DFT results

Formula, Space group, System, Theory, Result
CoMn2TaO6 (cobalt manganese tantalum oxide), "P1, #1", -, optB86b-vdW, largest local spin magnetic moment μ_spin 3.985 μ_B
Fe6Ga2N (iron gallium nitride), "P4/mmm, #123", "under biaxial strain of +2.4% in the (001) plane, other dimensions fixed", DFT (PBEsol), DOS near E_F (about ±0.2 eV) 0.818 states/eV per atom; spin polarization around the Fermi energy -39.77 %; largest local spin magnetic moment μ_spin 2.293 μ_B; E_strain 18.68 meV atom⁻¹; avg. in-plane stress (+ = tension) 10.71 GPa
WTi2O6 (tungsten titanium oxide), "C2, #5", -, HSE06 hybrid DFT, calculated E_g 0.00 eV
ordered CuIn0.5Al0.5S0.5Se1.5, "P1, #1", -, HSE06 hybrid DFT, a-axis length 5.658 Å; cell length b 5.652 Å; unit-cell edge length c 6.872 Å; density 4.973 g/cm³; mean nearest-neighbor separation 2.362 Å
ordered MgPbS0.5Se1.5, "P3m1, #156", -, DFT-LDA, cell volume per atom 29.5 Å^3/atom
Sc5Co4Ge (scandium cobalt germanide), "P4/mmm, #123", -, PET-OMat-S (machine-learned potential), lowest Γ-point phonon frequency excluding acoustic modes (imaginary reported as negative) 61.14 cm⁻¹
AgBiSe2 (silver bismuth selenide), "R3m, #160", -, MN15, calculated lowest direct bandgap 3.551 eV
Fe-Co-Ni compound Fe5Co2Ni, "F222, #22", -, MACE-MPA-0 (machine-learned potential), ΔE_f 0.06 eV atom⁻¹